Computed values

orthorhombic P3PdSi2 (space group Imm2, No. 44), neutral P vacancy defect (next to 1 Pd and 3 Si), supercell size: 30 atoms
functional: r2SCAN
remark: doubtful: the average over energy may be far from the value at the Fermi level itself, and can even change the other way
N(E) within ~0.4 eV of EF: 0.205 states/eV per atom

monoclinic Cu4GeSiTe6 (space group Cm, No. 8)
functional: r2SCAN
N(E) within ~0.4 eV of EF: 0.199 states/eV per atom
Voigt–Reuss–Hill shear modulus: 25.92 GPa
Hill-averaged Young's modulus: 67.47 GPa
mixing enthalpy with respect to Imm2 Cu2GeTe3 and Imm2 Cu2SiTe3: -0.932 meV atom⁻¹
Poisson's ratio (Voigt–Reuss–Hill average): 0.301
aggregate compressional wave velocity VP: 3.942 km/s

hexagonal C2GeNb4Si (space group P-6m2, No. 187), P dopant on a C site, 1 out of 8
functional: r2SCAN
N(E) within ~0.4 eV of EF: 0.361 states/eV per atom

tetragonal Al2WZn (space group I4/mmm, No. 139)
functional: optPBE-vdW
N(E) within ~0.4 eV of EF: 0.107 states/eV per atom

tetragonal AlCu2InPt2Ti2 (space group P-4m2, No. 115), W dopant on a Ti site (14-fold site), 1 out of 8
functional: BEEF-vdW
remark: doubtful
N(E) within ~0.4 eV of EF: 0.439 states/eV per atom

orthorhombic Hf2N3Y (space group Immm, No. 71), neutral N vacancy defect (site 1 of 2), supercell size: 30 atoms
functional: r2SCAN
N(E) within ~0.4 eV of EF: 0.256 states/eV per atom

triclinic Al11Cu6GaIr6 (space group P1, No. 1), pair in the middle configuration
functional: SOGGA
N(E) within ~0.4 eV of EF: 0.096 states/eV per atom

orthorhombic Al4Ca2IrPt3 (space group C222, No. 21), Si dopant on an Al site (site 1 of 3), 1 out of 12
functional: HSE06
N(E) within ~0.4 eV of EF: 0.324 states/eV per atom

LaPt3Cu2 (space group P6/mmm)
functional: r2SCAN+SOC
N(E) within ~0.4 eV of EF: 0.487 states/eV per atom

orthorhombic Ga3La2Pd4Si (space group C222, No. 21), neutral Ga vacancy defect (5-fold site), supercell size: 30 atoms
functional: r2SCAN
N(E) within ~0.4 eV of EF: 0.513 states/eV per atom

Y8GeAs4S3 (space group R-3m), neutral B interstitial, 32-atom cell
functional: v2-sregTM
N(E) within ~0.4 eV of EF: 0.249 states/eV per atom

Hf2Zr4Sn2Ge (space group Amm2)
functional: PBEsol
N(E) within ~0.4 eV of EF: 0.570 states/eV per atom
mixing enthalpy with respect to P-62m Hf6Sn2Ge and P-62m Zr6Sn2Ge: -25.58 meV atom⁻¹

tetragonal CaPt2SiZn (space group P4/nmm, No. 129), neutral Ca vacancy defect, supercell size: 30 atoms
functional: r2SCAN+SOC
N(E) within ~0.4 eV of EF: 0.419 states/eV per atom

orthorhombic MoReS8W2 (space group Imm2, No. 44), Sb dopant on a W site, 1 out of 4
functional: HSE06
remark: doubtful: the average over energy may be far from the value at the Fermi level itself, and can even change the other way
N(E) within ~0.4 eV of EF: 0.229 states/eV per atom

orthorhombic C2GaZr4 (space group Cmcm, No. 63), neutral Zr-on-Ga antisite defect, supercell size: 42 atoms
functional: HSE06
N(E) within ~0.4 eV of EF: 0.363 states/eV per atom

orthorhombic Cu3Pt2Zn3 (space group Pmmm, No. 47), neutral Cu vacancy defect (next to 2 Cu, 4 Pt and 6 Zn), supercell size: 32 atoms
functional: HSE06
N(E) within ~0.4 eV of EF: 0.241 states/eV per atom

tetragonal CaPd4Sn2 (space group I4/mcm, No. 140)
functional: r2SCAN
N(E) within ~0.4 eV of EF: 0.372 states/eV per atom

trigonal CoRu5 (space group P-3m1, No. 164)
functional: HSEsol
N(E) within ~0.4 eV of EF: 0.642 states/eV per atom
spin polarization near EF: -4.80 %
largest atomic spin magnetic moment: 2.095 Bohr magnetons

trigonal Si2Ti (space group P3212, No. 153), Ta dopant on a Ti site, 1 out of 9
functional: PBEsol
N(E) within ~0.4 eV of EF: 0.383 states/eV per atom

BaCuO2 (space group P4/mmm), neutral Ba vacancy, 32-atom cell
functional: r2SCAN
N(E) within ~0.4 eV of EF: 0.480 states/eV per atom

tetragonal Ba2CuIrO6 (space group I4/m, No. 87), K dopant on a Ba site, 1 out of 6
functional: PBEsol
remark: not the ground state; doubtful
N(E) within ~0.4 eV of EF: 0.657 states/eV per atom
spin polarization near EF: 6.42 %
total spin magnetic moment of the cell: 1.95 Bohr magnetons
largest atomic spin magnetic moment: 0.686 Bohr magnetons

tetragonal Ca4Sr3 (space group I4/mmm, No. 139)
functional: r2SCAN
N(E) within ~0.4 eV of EF: 1.334 states/eV per atom

B6C (space group R-3m), Ga substituting for C, 25% Ga
functional: r2SCAN+SOC
remark: doubtful: the average over energy may be far from the value at the Fermi level itself, and can even change the other way
N(E) within ~0.4 eV of EF: 0.131 states/eV per atom

B1 SSc
functional: M06-SX
N(E) within ~0.4 eV of EF: 0.401 states/eV per atom